At the DFT-PBEsol level, tetragonal CdZn4S4Se in I-4m2 shows a V/N of 20.8 A^3/atom. At the DFT-r2SCAN level, orthorhombic Pb7Se4Te3 in Immm shows an a of 4.468 angstrom, a b of 6.355 angstrom and a c-axis length of 31.34 angstrom. According to DFT-r2SCAN, a neutral tin-on-rhodium antisite in tetragonal BaRhIrSn2 in P4/nmm (30-site supercell) has an electronic density of states near the Fermi level (within about 0.4 eV) of 0.607 states/eV per atom. At the PET-MAD-S 1.6 (machine-learned potential) level, monoclinic ScTi7As8 in Cm shows a V/N of 17.7 A^3/atom. According to DFT-HSE06, monoclinic Cr2AsPS8 in Cm has a largest on-site spin moment of 3.010 μ_B. According to r2SCAN+D4, tetragonal La2Cu2Ga(101) in P4/mbm (7.0-Å-thick slab) has a work function of 2.83 eV. At the DFT-PBEsol level, trigonal Cs2ScCoBr6 in P-3m1 shows a Voigt–Reuss–Hill shear modulus of 8.96 GPa, a Young's modulus (Voigt–Reuss–Hill average) of 22.87 GPa, a C11 of 27.47 GPa, a C12 of 9.87 GPa, a C13 of 9.29 GPa and a C33 of 44.95 GPa. According to PET-OMat-S (machine-learned potential), Y6CoBr10 in P-1 has a formation energy from the elements of -1.71 eV/atom.